Calculated properties

At the DFT (r2SCAN) level, AgGa2Al2 [R-3m] shows an interband ε2 (0.5 eV) of 224, an interband ε2 (0.75 eV) of 121, an interband ε2 (1 eV) of 96, an interband ε2 (1.25 eV) of 78, an interband ε2 (1.5 eV) of 44 and an interband ε2 (2 eV) of 20.
According to r2SCAN+rVV10, the 99Ru Mössbauer spectrum of K4Ru2OBr10 [I4/mmm] has an isomer shift against Ru metal (Ru) of -0.41 mm/s, a quadrupole coupling (Ru) of 0.60 mm/s, a field gradient Vzz (Ru) of 7.69 ×10²¹ V/m² and a field gradient's asymmetry (Ru) of 0.00.
At the DFT (r2SCAN) level, Cr(Se2O5)(SeO4) [Cc] shows an electron mass (at 3° from the normal to the bc plane) of 0.76 m_e, an electron mass (at 3° from c) of 4.2 m_e and an electron mass (along b) of 6.6 m_e.
According to DFT (r2SCAN), Nb4AuInC2 [P-6m2] has a states at the Fermi level of 0.38 per eV per atom.
According to r2SCAN+U, MnPtTiO6 [P-31c] has a mean Bader charge (Mn) of 2.06 e, a mean Bader charge (Pt) of 1.64 e, a mean Bader charge (Ti) of 2.36 e and a mean Bader charge (O) of -1.01 e.
At the DFT (r2SCAN) level, CsHIF7 [P-1] shows an energy above hull of 0.0 meV/atom, a cohesive energy of 3.06 eV/atom, a density of 3.94 g/cm³ and a formation energy with spin-orbit coupling of -2.011 eV/atom.
At the DFT (r2SCAN) level, SmPdSi [Pnma] shows a unscreened plasma energy of free electrons of 3.66 eV, a least unscreened plasma energy over polarisations of 3.23 eV, a lowest plasmon of 15.06 eV, a sunlight absorbed by an opaque piece of 50 %, a daylight through a 10 nm film of 35 % and a width of hyperbolic range of 0.00 eV.
According to DFT (r2SCAN), SrTi(AsO4)2 [C2/m] has an electron mass (along b) of 0.86 m_e and an electron mass (along a) of 1.7 m_e.